{"compound": "gas-phase dissociative ionization e⁻ + MnCp(CO)2(NCMe) → Mn(CO)2(NCMe)⁺ (rearranged) + Cp + 2 e⁻", "system": "NCMe: acetonitrile", "method": "PBE0-D3(BJ)//ωB97X-D3(BJ)", "remark": "not checked against measurements; the double hybrid and the other functionals disagree", "reaction threshold energy from thermochemistry at 0 K [eV]": 9.11}
{"compound": "the gas-phase dissociative electron attachment e⁻ + Cr(CO)4(N2) → Cr(CO)3(N2)⁻ + CO", "method": "PBE0-D3(BJ)//ωB97X-D3(BJ)", "remark": "not checked against measurements; the double hybrid and the other functionals disagree", "reaction threshold energy from thermochemistry at 0 K [eV]": 0.05}
{"compound": "gas-phase ion-pair formation e⁻ + Co(CO)2(NO)(PMe3) → Co(CO)2(NO)⁻ + PMe3⁺ + e⁻", "method": "ωB97M-V//ωB97X-D3(BJ)", "remark": "not checked against measurements; spin-contaminated", "reaction threshold energy from thermochemistry at 0 K [eV]": 7.81}
{"compound": "gas-phase ion-pair formation e⁻ + InMe(NHtBu) → In(NHtBu)⁺ + CH3⁻ + e⁻", "method": "CCSD(T)//ωB97X-D3(BJ)", "remark": "not checked against measurements", "reaction threshold energy from thermochemistry at 0 K [eV]": 7.93}
{"compound": "Cl⁻ loss from gaseous WCl₅(py) upon electron attachment to leave WCl₄(py)", "system": "py: pyridine", "method": "r²SCAN-D4//ωB97X-D3(BJ)", "remark": "not checked against measurements", "reaction threshold energy from thermochemistry at 0 K [eV]": -0.62}
{"compound": "TaF₅⁻ + AsH₃ channel of dissociative attachment to TaF₅(AsH₃) in the gas phase", "method": "CCSD(T)//ωB97X-D3(BJ)", "remark": "not checked against measurements", "reaction threshold energy from thermochemistry at 0 K [eV]": -0.71}
{"compound": "gas-phase dissociative ionization e⁻ + Mo(NMe2)2 → Mo(NMe2) + NMe2⁺ (rearranged) + 2 e⁻", "method": "ωB97M-V//ωB97X-D3(BJ)", "remark": "not checked against measurements", "reaction threshold energy from thermochemistry at 0 K [eV]": 8.87}
{"compound": "the gas-phase dissociative ionization e⁻ + Hnacnac → CH3NHCCHC(CH3)NCH3⁺ + CH3 + 2 e⁻", "system": "parent molecule: N,N'-dimethyl-2,4-pentanediimine (enamine)", "method": "CCSD(T)//ωB97X-D3(BJ)", "reaction threshold energy from thermochemistry at 0 K [eV]": 10.10}
{"compound": "gas-phase ion-pair formation e⁻ + SbH(tBu)2 → Sb(tBu)2⁺ + H⁻ + e⁻", "method": "CCSD(T)//ωB97X-D3(BJ)", "remark": "not checked against measurements", "reaction threshold energy from thermochemistry at 0 K [eV]": 9.16}
{"compound": "the gas-phase dissociative ionization e⁻ + Ti(NHMe)(NMe2)3 → Ti(NHMe)(NMe2)2 + NMe2⁺ (rearranged) + 2 e⁻", "method": "PBE0-D3(BJ)//ωB97X-D3(BJ)", "remark": "not checked against measurements", "reaction threshold energy from thermochemistry at 0 K [eV]": 9.10}
{"compound": "gas-phase dissociative electron attachment e⁻ + MnCp(CO)(PH3) → Mn(CO)(PH3)⁻ + Cp", "method": "ωB97M-V//ωB97X-D3(BJ)", "remark": "not checked against measurements; a ground state's spin is unsure; spin-contaminated", "reaction threshold energy from thermochemistry at 0 K [eV]": 3.21}
{"compound": "gas-phase dissociative electron attachment e⁻ + CoCp(C2H4) → Co(C2H4)⁻ + Cp", "method": "CCSD(T)//ωB97X-D3(BJ)", "remark": "not checked against measurements; spin-contaminated; a ground state's spin is unsure", "reaction threshold energy from thermochemistry at 0 K [eV]": 3.76}